First-principles data

Calculations on an In atom (bonded to 5 O; to 4 O without the defect; 2.55 Å from the defect) at interstitial H (charge +1; as a hydroxyl; nearest metals In at 2.6 Å, Zn at 2.6 Å, In at 2.6 Å, In at 2.7 Å and In at 3.2 Å) in amorphous In-Zn oxide (In:Zn = 1:1) with DFT-r2SCAN (remark: not checked against measurements; a learned potential made the glass; without the cell's charged background, about 0.2 eV higher per unit of positive charge; with the core hole its sign may differ) yield an initial-state contribution to the In 1s binding energy shift from the average over In atoms in the defect-free film of 0.31 eV and an initial-state In 1s core-level binding energy shift relative to the same atom in the defect-free structure of -0.17 eV.
Calculations on an In atom (bonded to 6 O; to 5 O without the defect; 3.12 Å from the defect) at interstitial H (charge -1; as a hydroxyl; nearest metals Zn at 2.4 Å, Zn at 2.4 Å, Zn at 2.5 Å, In at 2.5 Å and In at 3.1 Å) in a-In-Zn-O (cation ratio In:Zn = 5:1) with DFT-r2SCAN (remark: not checked against measurements; a learned potential made the glass; metals trap two of the electrons, and in HSE06 such forms are almost never as stable as charge +1; includes a lasting rearrangement of the glass; without the cell's charged background, about 0.2 eV higher per unit of positive charge; with the core hole its sign may differ) yield an initial-state contribution to the In 1s binding energy shift from the average over In atoms in the defect-free film of -0.03 eV and an initial-state In 1s core-level binding energy shift relative to the same atom in the defect-free structure of -0.39 eV.
Calculations on an In atom (neighbours O at 2.11, 2.15, 2.25, 2.30 and 2.55 Å; H at 1.80 Å; nearest metal In at 3.15 Å; 1.8 Å from the defect) at an O vacancy holding one H (charge -1; as H on metal; the missing O was bonded to 4 In; nearest metals In at 1.9 Å, In at 1.9 Å, In at 2.2 Å, In at 2.7 Å and In at 3.9 Å) in a-In–Ga–Zn–O with cation ratio In:Ga:Zn = 4:1:1 with DFT-r2SCAN (remark: not checked against measurements; a learned potential made the glass; it may ionize in a larger cell; metals trap two of the electrons, and in HSE06 such forms are almost never as stable as charge +1; without the cell's charged background, about 0.2 eV higher per unit of positive charge; with the core hole its sign may differ) yield an initial-state contribution to the In 1s binding energy shift from the average over In atoms in the defect-free film of 0.26 eV and an initial-state In 1s core-level binding energy shift relative to the same atom in the defect-free structure of 0.18 eV.
With DFT-r2SCAN, we obtain for an In atom (bonded to 5 O; 3.21 Å from the defect) at interstitial H (charge -1; as H on metal; nearest metals Ga at 1.7 Å, In at 1.9 Å, In at 2.9 Å, In at 3.2 Å and Ga at 3.6 Å) in amorphous In-Ga oxide (In:Ga = 2:1) (remark: not checked against measurements; a learned potential made the glass; usually not the lowest form at this charge; without the cell's charged background, about 0.2 eV higher per unit of positive charge; with the core hole its sign may differ) an initial-state contribution to the In 1s binding energy shift from the average over In atoms in the defect-free film of 0.07 eV and an initial-state In 1s core-level binding energy shift relative to the same atom in the defect-free structure of 0.03 eV.
With DFT-r2SCAN, we obtain for an In atom (bonded to 6 O; 3.68 Å from the defect) at an O vacancy (charge +2; the missing O was bonded to 4 In; nearest metals In at 2.3 Å, In at 2.4 Å, In at 2.5 Å, In at 2.8 Å and Zn at 3.4 Å) in a-In-Zn-O (cation ratio In:Zn = 2:1) (remark: not checked against measurements; a learned potential made the glass; without the cell's charged background, about 0.2 eV higher per unit of positive charge; with the core hole its sign may differ) an initial-state contribution to the In 1s binding energy shift from the average over In atoms in the defect-free film of 0.07 eV and an initial-state In 1s core-level binding energy shift relative to the same atom in the defect-free structure of 0.09 eV.
Calculations on an In atom (bonded to 6 O; 3.34 Å from the defect) at two interstitial H from a split H2 (charge 0; as one H on metal and a hydroxyl; the metals nearest to either H are Zn at 1.7 Å, Zn at 1.8 Å, In at 2.7 Å, Zn at 2.7 Å and Zn at 2.7 Å) in a-In–Ga–Zn–O with cation ratio In:Ga:Zn = 5:1:6 with DFT-r2SCAN (remark: not checked against measurements; a learned potential made the glass; with the core hole its sign may differ) yield an initial-state contribution to the In 1s binding energy shift from the average over In atoms in the defect-free film of -0.20 eV and an initial-state In 1s core-level binding energy shift relative to the same atom in the defect-free structure of 0.02 eV.
With DFT-r2SCAN, we obtain for an In atom (bonded to 6 O; 3.53 Å from the defect) at an O vacancy holding one H (charge -1; as H on metal; the missing O was bonded to 2 In, 1 Ga and 1 Zn; nearest metals In at 1.8 Å, In at 2.2 Å, Ga at 2.4 Å, Zn at 2.8 Å and Zn at 3.4 Å) in a-In–Ga–Zn–O with cation ratio In:Ga:Zn = 2:1:3 (remark: not checked against measurements; a learned potential made the glass; it may ionize in a larger cell; metals trap two of the electrons, and in HSE06 such forms are almost never as stable as charge +1; includes a lasting rearrangement of the glass; without the cell's charged background, about 0.2 eV higher per unit of positive charge; with the core hole its sign may differ) an initial-state contribution to the In 1s binding energy shift from the average over In atoms in the defect-free film of 0.22 eV and an initial-state In 1s core-level binding energy shift relative to the same atom in the defect-free structure of 0.03 eV.
Calculations on an In atom (with a share of the trapped electrons; neighbours O at 2.10, 2.20, 2.27, 2.40 and 2.53 Å; nearest metal In at 3.00 Å; 1.9 Å from the defect) at an O vacancy (charge 0; the missing O was bonded to 3 In and 1 Ga; nearest metals In at 1.9 Å, In at 2.1 Å, In at 2.4 Å, Ga at 2.4 Å and Ga at 3.7 Å) in a-In–Ga–Zn–O with cation ratio In:Ga:Zn = 3:2:1 with DFT-r2SCAN (remark: not checked against measurements; a learned potential made the glass; it may ionize in a larger cell; with the core hole its sign may differ) yield an initial-state contribution to the In 1s binding energy shift from the average over In atoms in the defect-free film of 0.11 eV and an initial-state In 1s core-level binding energy shift relative to the same atom in the defect-free structure of 0.17 eV.
Calculations on an In atom (bonded to 5 O; to 6 O without the defect; 2.47 Å from the defect) at an O vacancy holding one H (charge -1; as H on metal; the missing O was bonded to 1 In, 2 Ga and 1 Zn; nearest metals Zn at 1.9 Å, Ga at 1.9 Å, In at 2.5 Å, Ga at 2.9 Å and Ga at 3.1 Å) in amorphous InGaZnO4 with DFT-r2SCAN (remark: not checked against measurements; a learned potential made the glass; it may ionize in a larger cell; metals trap two of the electrons, and in HSE06 such forms are almost never as stable as charge +1; includes a lasting rearrangement of the glass; without the cell's charged background, about 0.2 eV higher per unit of positive charge; with the core hole its sign may differ) yield an initial-state contribution to the In 1s binding energy shift from the average over In atoms in the defect-free film of -0.20 eV and an initial-state In 1s core-level binding energy shift relative to the same atom in the defect-free structure of 0.05 eV.
Calculations on an In atom (bonded to 5 O; 3.93 Å from the defect) at an O vacancy (charge +2; the missing O was bonded to 3 Ga; nearest metals Ga at 2.4 Å, Ga at 2.7 Å, Ga at 2.9 Å, Ga at 3.3 Å and Ga at 3.5 Å) in amorphous In-Ga-Zn oxide (In:Ga:Zn = 1:4:1) with DFT-r2SCAN (remark: not checked against measurements; a learned potential made the glass; without the cell's charged background, about 0.2 eV higher per unit of positive charge; with the core hole its sign may differ) yield an initial-state contribution to the In 1s binding energy shift from the average over In atoms in the defect-free film of -0.15 eV and an initial-state In 1s core-level binding energy shift relative to the same atom in the defect-free structure of -0.01 eV.
Calculations on an In atom (bonded to 5 O; 3.52 Å from the defect) at an O vacancy holding one H (charge +1; as H on metal; the missing O was bonded to 4 In; nearest metals In at 2.3 Å, In at 2.4 Å, In at 2.5 Å, In at 2.5 Å and In at 3.0 Å) in amorphous In2O3 with DFT-r2SCAN (remark: not checked against measurements; a learned potential made the glass; without the cell's charged background, about 0.2 eV higher per unit of positive charge; with the core hole its sign may differ) yield an initial-state contribution to the In 1s binding energy shift from the average over In atoms in the defect-free film of 0.25 eV and an initial-state In 1s core-level binding energy shift relative to the same atom in the defect-free structure of -0.07 eV.
With DFT-r2SCAN, we obtain for an In atom (bonded to 6 O; 3.40 Å from the defect) at interstitial H (charge -1; as H on metal; nearest metals Ga at 1.8 Å, In at 2.1 Å, In at 2.3 Å, In at 3.0 Å and Ga at 3.3 Å) in a-In-Ga-O (cation ratio In:Ga = 1:1) (remark: not checked against measurements; a learned potential made the glass; usually not the lowest form at this charge; without the cell's charged background, about 0.2 eV higher per unit of positive charge; with the core hole its sign may differ) an initial-state contribution to the In 1s binding energy shift from the average over In atoms in the defect-free film of 0.02 eV and an initial-state In 1s core-level binding energy shift relative to the same atom in the defect-free structure of 0.05 eV.
Calculations on an In atom (bonded to 6 O; 3.33 Å from the defect) at an O vacancy with one H 2.9 Å away (charge -1; as H on metal; the missing O was bonded to 2 In, 1 Ga and 1 Zn; the metals nearest to the vacant site are Ga at 1.4 Å, In at 2.0 Å, In at 2.2 Å, Zn at 2.4 Å and Ga at 3.2 Å) in amorphous In-Ga-Zn oxide (In:Ga:Zn = 3:1:1) with DFT-r2SCAN (remark: not checked against measurements; a learned potential made the glass; the structure isn't a minimum in HSE06; it may ionize in a larger cell; metals trap two of the electrons, and in HSE06 such forms are almost never as stable as charge +1; without the cell's charged background, about 0.2 eV higher per unit of positive charge; with the core hole its sign may differ) yield an initial-state contribution to the In 1s binding energy shift from the average over In atoms in the defect-free film of 0.40 eV and an initial-state In 1s core-level binding energy shift relative to the same atom in the defect-free structure of -0.05 eV.
With DFT-r2SCAN, we obtain for an In atom (bonded to 5 O; 3.45 Å from the defect) at interstitial H (charge -1; as H on metal; nearest metals Zn at 1.8 Å, Ga at 1.8 Å, Zn at 2.2 Å, Zn at 2.5 Å and Zn at 2.7 Å) in a-In–Ga–Zn–O with cation ratio In:Ga:Zn = 1:1:4 (remark: not checked against measurements; a learned potential made the glass; usually not the lowest form at this charge; without the cell's charged background, about 0.2 eV higher per unit of positive charge; with the core hole its sign may differ) an initial-state contribution to the In 1s binding energy shift from the average over In atoms in the defect-free film of 0.17 eV and an initial-state In 1s core-level binding energy shift relative to the same atom in the defect-free structure of -0.01 eV.
Calculations on an In atom (bonded to 6 O; to 5 O without the defect; 3.04 Å from the defect) at an O vacancy with one H 3.1 Å away (charge -1; as H on metal; the missing O was bonded to 4 In; the metals nearest to the vacant site are In at 1.7 Å, In at 1.9 Å, In at 2.2 Å, In at 3.1 Å and In at 3.7 Å) in a-In–Ga–Zn–O with cation ratio In:Ga:Zn = 10:1:1 with DFT-r2SCAN (remark: not checked against measurements; a learned potential made the glass; it may ionize in a larger cell; metals trap two of the electrons, and in HSE06 such forms are almost never as stable as charge +1; without the cell's charged background, about 0.2 eV higher per unit of positive charge; with the core hole its sign may differ) yield an initial-state contribution to the In 1s binding energy shift from the average over In atoms in the defect-free film of 0.19 eV and an initial-state In 1s core-level binding energy shift relative to the same atom in the defect-free structure of -0.12 eV.
With DFT-r2SCAN, we obtain for an In atom (neighbours O at 2.08, 2.12, 2.15 and 2.30 Å; H at 1.82 Å; nearest metal Ga at 3.18 Å; 1.82 Å from the defect) at an O vacancy holding two H (charge 0; as two H on metals; the missing O was bonded to 2 In and 2 Ga; nearest metals Ga at 2.2 Å, In at 2.3 Å, In at 2.4 Å, Ga at 2.5 Å and In at 3.4 Å) in a-In–Ga–Zn–O with cation ratio In:Ga:Zn = 2:3:1 (remark: not checked against measurements; a learned potential made the glass; with the core hole its sign may differ) an initial-state contribution to the In 1s binding energy shift from the average over In atoms in the defect-free film of 0.00 eV and an initial-state In 1s core-level binding energy shift relative to the same atom in the defect-free structure of -0.11 eV.
Calculations on an In atom (bonded to 5 O; 3.91 Å from the defect) at an O vacancy (charge +2; the missing O was bonded to 2 In and 2 Ga; nearest metals Ga at 2.3 Å, In at 2.4 Å, Ga at 2.4 Å, In at 2.4 Å and Ga at 3.3 Å) in a-In-Ga-O (cation ratio In:Ga = 1:2) with DFT-r2SCAN (remark: not checked against measurements; a learned potential made the glass; without the cell's charged background, about 0.2 eV higher per unit of positive charge; with the core hole its sign may differ) yield an initial-state contribution to the In 1s binding energy shift from the average over In atoms in the defect-free film of 0.66 eV and an initial-state In 1s core-level binding energy shift relative to the same atom in the defect-free structure of 0.03 eV.
With DFT-r2SCAN, we obtain for an In atom (bonded to 4 O; to 5 O without the defect; 3.50 Å from the defect) at interstitial H (charge +1; as a hydroxyl; nearest metals In at 2.5 Å, In at 2.5 Å, In at 2.6 Å, In at 2.7 Å and In at 3.5 Å) in a-In-Zn-O (cation ratio In:Zn = 1:2) (remark: not checked against measurements; a learned potential made the glass; includes a lasting rearrangement of the glass; without the cell's charged background, about 0.2 eV higher per unit of positive charge; with the core hole its sign may differ) an initial-state contribution to the In 1s binding energy shift from the average over In atoms in the defect-free film of 0.38 eV and an initial-state In 1s core-level binding energy shift relative to the same atom in the defect-free structure of 0.20 eV.
With DFT-r2SCAN, we obtain for an In atom (with a share of the trapped electrons; neighbours O at 2.09, 2.09, 2.29 and 2.30 Å; nearest metal In at 2.84 Å; 2.01 Å from the defect) at an O vacancy holding one H (charge -1; as H on metal; the missing O was bonded to 2 In and 2 Zn; nearest metals In at 1.6 Å, In at 2.0 Å, Zn at 2.1 Å, Zn at 3.2 Å and Zn at 3.5 Å) in amorphous In-Ga-Zn oxide (In:Ga:Zn = 5:1:3) (remark: not checked against measurements; a learned potential made the glass; metals trap two of the electrons, and in HSE06 such forms are almost never as stable as charge +1; without the cell's charged background, about 0.2 eV higher per unit of positive charge; with the core hole its sign may differ) an initial-state contribution to the In 1s binding energy shift from the average over In atoms in the defect-free film of 0.01 eV and an initial-state In 1s core-level binding energy shift relative to the same atom in the defect-free structure of 0.34 eV.
Calculations on an In atom (bonded to 5 O; to 6 O without the defect; 2.56 Å from the defect) at an O vacancy (charge +2; the missing O was bonded to 1 In and 3 Zn; nearest metals Zn at 2.0 Å, Zn at 2.2 Å, Zn at 2.5 Å, In at 2.6 Å and In at 3.3 Å) in amorphous In-Zn oxide (In:Zn = 1:5) with DFT-r2SCAN (remark: not checked against measurements; a learned potential made the glass; without the cell's charged background, about 0.2 eV higher per unit of positive charge; with the core hole its sign may differ) yield an initial-state contribution to the In 1s binding energy shift from the average over In atoms in the defect-free film of 0.26 eV and an initial-state In 1s core-level binding energy shift relative to the same atom in the defect-free structure of 0.49 eV.
With DFT-r2SCAN, we obtain for an In atom (with a share of the trapped electrons; neighbours O at 2.11, 2.15 and 2.17 Å; nearest metal In at 2.71 Å; 2.01 Å from the defect) at an O vacancy with one H 3.7 Å away (charge -1; as H on metal; the missing O was bonded to 2 In and 1 Ga; the metals nearest to the vacant site are In at 2.0 Å, In at 2.0 Å, In at 3.4 Å, In at 3.4 Å and In at 3.5 Å) in amorphous In-Ga oxide (In:Ga = 3:1) (remark: not checked against measurements; a learned potential made the glass; metals trap two of the electrons, and in HSE06 such forms are almost never as stable as charge +1; without the cell's charged background, about 0.2 eV higher per unit of positive charge; with the core hole its sign may differ) an initial-state contribution to the In 1s binding energy shift from the average over In atoms in the defect-free film of 0.36 eV and an initial-state In 1s core-level binding energy shift relative to the same atom in the defect-free structure of 0.17 eV.
Calculations on an In atom (bonded to 6 O; 2.84 Å from the defect) at interstitial H (charge +1; as a hydroxyl; nearest metals In at 2.6 Å, Zn at 2.7 Å, In at 2.8 Å, Zn at 2.9 Å and In at 3.0 Å) in a-In–Ga–Zn–O with cation ratio In:Ga:Zn = 1:2:1 with DFT-r2SCAN (remark: not checked against measurements; a learned potential made the glass; without the cell's charged background, about 0.2 eV higher per unit of positive charge; with the core hole its sign may differ) yield an initial-state contribution to the In 1s binding energy shift from the average over In atoms in the defect-free film of -0.17 eV and an initial-state In 1s core-level binding energy shift relative to the same atom in the defect-free structure of 0.20 eV.
With DFT-r2SCAN, we obtain for an In atom (bonded to 5 O; 2.80 Å from the defect) at interstitial H (charge -1; as a hydroxyl; nearest metals In at 2.6 Å, Ga at 2.7 Å, In at 2.8 Å, Ga at 2.8 Å and In at 2.8 Å) in a-In–Ga–Zn–O with cation ratio In:Ga:Zn = 2:2:1 (remark: not checked against measurements; a learned potential made the glass; metals trap two of the electrons, and in HSE06 such forms are almost never as stable as charge +1; includes a lasting rearrangement of the glass; without the cell's charged background, about 0.2 eV higher per unit of positive charge; with the core hole its sign may differ) an initial-state contribution to the In 1s binding energy shift from the average over In atoms in the defect-free film of 0.17 eV and an initial-state In 1s core-level binding energy shift relative to the same atom in the defect-free structure of 0.14 eV.
With DFT-r2SCAN, we obtain for an In atom (bonded to 5 O and 1 H; to 6 O without the defect; 2.07 Å from the defect) at an O vacancy holding one H (charge -1; as H on metal; the missing O was bonded to 2 In and 2 Zn; nearest metals Zn at 1.9 Å, In at 1.9 Å, Zn at 2.1 Å, In at 2.4 Å and Zn at 2.7 Å) in a-In-Zn-O (cation ratio In:Zn = 1:3) (remark: not checked against measurements; a learned potential made the glass; it may ionize in a larger cell; metals trap two of the electrons, and in HSE06 such forms are almost never as stable as charge +1; without the cell's charged background, about 0.2 eV higher per unit of positive charge; with the core hole its sign may differ) an initial-state contribution to the In 1s binding energy shift from the average over In atoms in the defect-free film of 0.10 eV and an initial-state In 1s core-level binding energy shift relative to the same atom in the defect-free structure of 0.23 eV.
Calculations on an In atom (bonded to 5 O; 3.26 Å from the defect) at an O vacancy (charge +2; the missing O was bonded to 2 Ga and 1 Zn; nearest metals Ga at 1.8 Å, Zn at 1.9 Å, Ga at 2.7 Å, In at 3.1 Å and Zn at 3.1 Å) in a-In–Ga–Zn–O with cation ratio In:Ga:Zn = 1:3:6 with DFT-r2SCAN (remark: not checked against measurements; a learned potential made the glass; without the cell's charged background, about 0.2 eV higher per unit of positive charge; with the core hole its sign may differ) yield an initial-state contribution to the In 1s binding energy shift from the average over In atoms in the defect-free film of -0.43 eV and an initial-state In 1s core-level binding energy shift relative to the same atom in the defect-free structure of 0.01 eV.
Calculations on an In atom (bonded to 5 O; to 6 O without the defect; 2.13 Å from the defect) at an O vacancy with one H 3.4 Å away (charge -1; as H on metal; the missing O was bonded to 1 In, 1 Ga and 2 Zn; the metals nearest to the vacant site are In at 1.4 Å, In at 2.1 Å, In at 2.1 Å, Zn at 3.0 Å and Ga at 3.4 Å) in a-In–Ga–Zn–O with cation ratio In:Ga:Zn = 4:2:3 with DFT-r2SCAN (remark: not checked against measurements; a learned potential made the glass; metals trap two of the electrons, and in HSE06 such forms are almost never as stable as charge +1; without the cell's charged background, about 0.2 eV higher per unit of positive charge; with the core hole its sign may differ) yield an initial-state contribution to the In 1s binding energy shift from the average over In atoms in the defect-free film of 0.33 eV and an initial-state In 1s core-level binding energy shift relative to the same atom in the defect-free structure of 0.40 eV.